DFT results

compound, space group, case, functional, remark, result
monoclinic Ga2O3, -, "Ni substituting for Ga (NiGa), octahedral Ga site, charge -1, 2 unpaired electrons, no free-carrier scattering, 1e20 defects/cm³, averaged over directions", HSE06 (partly with r2SCAN force constants) + T-matrix and Boltzmann transport, the same calculation in r2SCAN missed its lab check on dopants that give free carriers; the defect's scattering is probably a little low; leaves out scattering by the defect's spin or reorientation, "lattice thermal conductivity (T = 300 K, boundary mean free path Λ_b = 20 nm) 5.49 W/mK; lattice thermal conductivity (T = 300 K, boundary mean free path Λ_b = 100 nm) 8.80 W/mK; lattice thermal conductivity (T = 300 K, boundary mean free path Λ_b = 1000 nm) 13.2 W/mK"
4H-SiC, P63mc, "interstitial O, 4H polytype, neutral, averaged over directions", r2SCAN + T-matrix and Boltzmann transport, "this method missed its lab check; rough, as an atom is too loosely held to be harmonic; its structure depends on the supercell's size", "lattice contribution to the thermal conductivity at 300 K with 1 × 10¹⁷ defects per cm³ 428 W/mK; κ_L at 300 K with 1 × 10¹⁸ defects/cm³ 423 W/mK; lattice thermal conductivity at 300 K for a defect concentration of 1 × 10¹⁹ cm⁻³ 390 W/mK; lattice thermal conductivity κ_L (300 K, 1e20 defects/cm³) 270 W/mK; phonon heat conductivity for 1 × 10²¹ defects per cubic centimeter at 300 K 118 W/mK"
Ge-I, -, "Cu substitutional (CuGe), q = -3, defect density 1×10²⁰ cm⁻³, without phonon-carrier scattering", r2SCAN + T-matrix and Boltzmann transport, this method missed its lab check on dopants that give free carriers; sensitive to a small gap between the defect's levels, phonon thermal conductivity at 300 K with the defect's mass mismatch but unchanged force constants 60.0 W/mK; phonon thermal conductivity at 300 K with defect-induced force-constant changes but no mass difference 39.4 W/mK
diamond cubic Si, -, "O substitutional (OSi), spin-1/2 defects of charge -1 at 1×10²⁰ cm⁻³, off-site O in a vacancy-interstitial-type geometry, free-carrier scattering omitted", HSE06 (partly with r2SCAN force constants) + T-matrix and Boltzmann transport, "the same calculation in r2SCAN missed its lab check on dopants that give free carriers; leaves out scattering by the defect's spin or reorientation; from a small supercell, whose images affect the defect strongly", phonon thermal conductivity at 300 K with the defect's mass mismatch but unchanged force constants 161 W/mK; phonon thermal conductivity at 300 K with defect-induced force-constant changes but no mass difference 65.4 W/mK
wurtzite BeO, P63mc, "Zn on Be's site, neutral, averaged over directions", PBEsol (partly with r2SCAN force constants) + T-matrix and Boltzmann transport, the same calculation in r2SCAN missed its lab check, "lattice contribution to the thermal conductivity at 300 K with 1 × 10¹⁷ defects per cm³ 370 W/mK; κ_L at 300 K with 1 × 10¹⁸ defects/cm³ 364 W/mK; lattice thermal conductivity at 300 K for a defect concentration of 1 × 10¹⁹ cm⁻³ 321 W/mK; lattice thermal conductivity κ_L (300 K, 1e20 defects/cm³) 179 W/mK; phonon heat conductivity for 1 × 10²¹ defects per cubic centimeter at 300 K 51.0 W/mK"
zinc-blende BP, F-43m, "Cr on B's site, charge +1, 2 unpaired electrons, no free-carrier scattering, 1e20 defects/cm³", PBEsol (partly with r2SCAN force constants) + T-matrix and Boltzmann transport, "the same calculation in r2SCAN missed its lab check on dopants that give free carriers; leaves out scattering by the defect's spin or reorientation; from a small supercell, whose images affect the defect strongly", "lattice thermal conductivity (T = 300 K, boundary mean free path Λ_b = 20 nm) 24.8 W/mK; lattice thermal conductivity (T = 300 K, boundary mean free path Λ_b = 100 nm) 51.7 W/mK; lattice thermal conductivity (T = 300 K, boundary mean free path Λ_b = 1000 nm) 82.5 W/mK"
alpha-Al2O3, -, "As substituting for O (AsO), defects of charge -1, no scattering by free electrons or holes, mean over crystal directions", r2SCAN + T-matrix and Boltzmann transport, this method missed its lab check on dopants that give free carriers; the defect's scattering is probably a little low, "lattice contribution to the thermal conductivity at 300 K with 1 × 10¹⁷ defects per cm³ 39.5 W/mK; κ_L at 300 K with 1 × 10¹⁸ defects/cm³ 39.2 W/mK; lattice thermal conductivity at 300 K for a defect concentration of 1 × 10¹⁹ cm⁻³ 36.5 W/mK; lattice thermal conductivity κ_L (300 K, 1e20 defects/cm³) 25.1 W/mK; phonon heat conductivity for 1 × 10²¹ defects per cubic centimeter at 300 K 11.2 W/mK"
rutile SnO2, P42/mnm, "Sc on Sn's site, charge -1, no free-carrier scattering, 1e20 defects/cm³, averaged over directions", PBEsol (partly with r2SCAN force constants) + T-matrix and Boltzmann transport, the same calculation in r2SCAN missed its lab check on dopants that give free carriers; the defect's scattering is probably a little low, "lattice thermal conductivity (T = 300 K, boundary mean free path Λ_b = 20 nm) 10.2 W/mK; lattice thermal conductivity (T = 300 K, boundary mean free path Λ_b = 100 nm) 18.6 W/mK; lattice thermal conductivity (T = 300 K, boundary mean free path Λ_b = 1000 nm) 28.2 W/mK"
bixbyite In2O3, Ia-3, "Cr substituting for In (CrIn), C2-symmetric In site, charge +1, 2 unpaired electrons, no free-carrier scattering, 1e20 defects/cm³", HSE06 (partly with r2SCAN force constants) + T-matrix and Boltzmann transport, the same calculation in r2SCAN missed its lab check on dopants that give free carriers; the defect's scattering is probably a little low; leaves out scattering by the defect's spin or reorientation, phonon thermal conductivity at 300 K with defect-induced force-constant changes but no mass difference 12.1 W/mK
zinc-blende GaP, F-43m, "Si on P's site, charge -1, no free-carrier scattering, 1e20 defects/cm³", PBEsol (partly with r2SCAN force constants) + T-matrix and Boltzmann transport, the same calculation in r2SCAN missed its lab check on dopants that give free carriers, phonon thermal conductivity at 300 K with the defect's mass mismatch but unchanged force constants 96.7 W/mK
MgO, Fm-3m, "In substituting for Mg (InMg), q = +1, defect density 1×10²⁰ cm⁻³, without phonon-carrier scattering", HSE06 (partly with r2SCAN force constants) + T-matrix and Boltzmann transport, the same calculation in r2SCAN missed its lab check on dopants that give free carriers; the defect's scattering is probably a little low, phonon thermal conductivity at 300 K with defect-induced force-constant changes but no mass difference 50.5 W/mK
wurtzite AlN, P63mc, "N vacancy, +1 charge state, 1 × 10²⁰ defects per cm³, excluding scattering by free carriers, isotropic average", r2SCAN + T-matrix and Boltzmann transport, this method missed its lab check on dopants that give free carriers; the defect's scattering is probably a little low; a lower structure may have been missed; this charge state may not be the stable one, "lattice thermal conductivity (T = 300 K, boundary mean free path Λ_b = 20 nm) 28.9 W/mK; lattice thermal conductivity (T = 300 K, boundary mean free path Λ_b = 100 nm) 60.2 W/mK; lattice thermal conductivity (T = 300 K, boundary mean free path Λ_b = 1000 nm) 109 W/mK"
cubic GaAs, -, "Al substituting for Ga (AlGa), neutral, defect concentration 1 × 10²⁰ cm⁻³", PBEsol (partly with r2SCAN force constants) + T-matrix and Boltzmann transport, the same calculation in r2SCAN missed its lab check, "lattice thermal conductivity (T = 300 K, boundary mean free path Λ_b = 20 nm) 5.74 W/mK; lattice thermal conductivity (T = 300 K, boundary mean free path Λ_b = 100 nm) 12.2 W/mK; lattice thermal conductivity (T = 300 K, boundary mean free path Λ_b = 1000 nm) 22.8 W/mK"
zinc-blende Ge0.5Si0.5, -, "Fe substituting for Ge (FeGe), ordered configuration, -1 charge state, spin moment 1 μ_B, carrier scattering excluded, defect density 1e20 cm⁻³", PBEsol (partly with r2SCAN force constants) + T-matrix and Boltzmann transport, "the same calculation in r2SCAN missed its lab check on dopants that give free carriers; leaves out scattering by the defect's spin or reorientation; rough, as its electronic state depends on the k-points; the real, disordered material conducts heat much less well", phonon thermal conductivity at 300 K with the defect's mass mismatch but unchanged force constants 101 W/mK; phonon thermal conductivity at 300 K with defect-induced force-constant changes but no mass difference 31.5 W/mK
ZnInGaO4, R3m, "Zr substituting for Ga (ZrGa), ordered approximant, 1e20 defects/cc, each with charge +1, excl. free-carrier scattering, directional avg.", PBEsol (partly with r2SCAN force constants) + T-matrix and Boltzmann transport, "the same calculation in r2SCAN missed its lab check on dopants that give free carriers; the defect's scattering is probably a little low; the real, disordered material conducts heat much less well", phonon thermal conductivity at 300 K with defect-induced force-constant changes but no mass difference 22.3 W/mK
monoclinic HfO2, P21/c, "Al on Hf's site, charge +1, no free-carrier scattering, averaged over directions", PBEsol (partly with r2SCAN force constants) + T-matrix and Boltzmann transport, "the same calculation in r2SCAN missed its lab check on dopants that give free carriers; the defect's scattering is probably a little low; the host's anharmonic force constants fit less well than usual; rough, as a distortion around the defect is nearly unstable", "lattice contribution to the thermal conductivity at 300 K with 1 × 10¹⁷ defects per cm³ 13.1 W/mK; κ_L at 300 K with 1 × 10¹⁸ defects/cm³ 13.1 W/mK; lattice thermal conductivity at 300 K for a defect concentration of 1 × 10¹⁹ cm⁻³ 12.4 W/mK; lattice thermal conductivity κ_L (300 K, 1e20 defects/cm³) 9.15 W/mK; phonon heat conductivity for 1 × 10²¹ defects per cubic centimeter at 300 K 4.23 W/mK"
cubic BAs, F-43m, "interstitial Li, charge +1, no free-carrier scattering, 1e20 defects/cm³", PBEsol (partly with r2SCAN force constants) + T-matrix and Boltzmann transport, the same calculation in r2SCAN missed its lab check on dopants that give free carriers, "lattice thermal conductivity (T = 300 K, boundary mean free path Λ_b = 20 nm) 21.0 W/mK; lattice thermal conductivity (T = 300 K, boundary mean free path Λ_b = 100 nm) 69.2 W/mK; lattice thermal conductivity (T = 300 K, boundary mean free path Λ_b = 1000 nm) 185 W/mK"
cubic AlAs, -, "Ge substituting for As (GeAs), q = -1, defect density 1×10²⁰ cm⁻³, without phonon-carrier scattering", r2SCAN + T-matrix and Boltzmann transport, this method missed its lab check on dopants that give free carriers; the defect's scattering is probably a little low; the change in the bonds probably reaches beyond the atoms calculated, phonon thermal conductivity at 300 K with defect-induced force-constant changes but no mass difference 81.4 W/mK
zinc-blende AlP, F-43m, "F substituting for P (FP), off-centre F configuration, q = +2, n_def = 1 × 10^20 cm^-3, phonon–electron scattering omitted", HSE06 (partly with r2SCAN force constants) + T-matrix and Boltzmann transport, the same calculation in r2SCAN missed its lab check on dopants that give free carriers; the defect's scattering is probably a little low, phonon thermal conductivity at 300 K with defect-induced force-constant changes but no mass difference 40.0 W/mK
C, Fd-3m, "Mo substitutional (MoC), neutral defect with 2 unpaired electrons, concentration 1 × 10²⁰ cm⁻³", HSE06 (partly with r2SCAN force constants) + T-matrix and Boltzmann transport, "the same calculation in r2SCAN missed its lab check; leaves out scattering by the defect's spin or reorientation; from a small supercell, whose images affect the defect strongly", "lattice thermal conductivity (T = 300 K, boundary mean free path Λ_b = 20 nm) 62.4 W/mK; lattice thermal conductivity (T = 300 K, boundary mean free path Λ_b = 100 nm) 165 W/mK; lattice thermal conductivity (T = 300 K, boundary mean free path Λ_b = 1000 nm) 307 W/mK"
zinc-blende InP, F-43m, "Ti on In's site, charge +1, no free-carrier scattering, 1e20 defects/cm³", HSE06 (partly with r2SCAN force constants) + T-matrix and Boltzmann transport, the same calculation in r2SCAN missed its lab check on dopants that give free carriers; the defect's scattering is probably a little low, phonon thermal conductivity at 300 K with defect-induced force-constant changes but no mass difference 36.4 W/mK
β-Si3N4, -, "O substituting for N (ON), N 2c site on the threefold axis, -1 charge state, free-carrier scattering neglected, defect concentration 1 × 10²⁰ cm⁻³, directionally averaged", PBEsol (partly with r2SCAN force constants) + T-matrix and Boltzmann transport, the same calculation in r2SCAN missed its lab check on dopants that give free carriers; the defect's scattering is probably a little low; this method makes the pure crystal's conductivity far too high, phonon thermal conductivity at 300 K with defect-induced force-constant changes but no mass difference 92.9 W/mK
cubic BN, -, "P substituting for B (PB), q = +1, S = 1/2, n_def = 1 × 10²⁰ cm⁻³, no scattering by free electrons or holes", PBEsol (partly with r2SCAN force constants) + T-matrix and Boltzmann transport, the same calculation in r2SCAN missed its lab check on dopants that give free carriers; leaves out scattering by the defect's spin or reorientation, phonon thermal conductivity at 300 K with the defect's mass mismatch but unchanged force constants 517 W/mK
wurtzite GaN, P63mc, "Sb substituting for Ga (SbGa), isotropic average, with 1e20 neutral defects per cm³", r2SCAN + T-matrix and Boltzmann transport, this method missed its lab check, phonon thermal conductivity at 300 K with the defect's mass mismatch but unchanged force constants 163 W/mK; phonon thermal conductivity at 300 K with defect-induced force-constant changes but no mass difference 103 W/mK